Computed values

DFT-PBEsol run on ordered AlP0.6As0.4 (space group I-4m2), -0.75% (110) biaxial strain finished: static dielectric constant = 11
rVV10 run on CdGeSe2 (space group P-6m2) finished: lattice constant a = 4.230 Å, lattice constant c = 16.28 Å, density = 4.515 g/cm³, mean distance to the nearest neighbour = 2.652 Å
DFT-PBE run on ordered ZnS0.5Se0.25Te0.25 (space group Pmm2) (remark: doubtful) finished: hole mass (harmonic mean over directions) = 0.289 m_e
DFT (LDA) run on TiNbCSi (space group R3m) finished: density of states within about 0.2 eV of the Fermi level = 0.593 states/eV per atom, mean Fermi velocity = 4.195 10⁵ m/s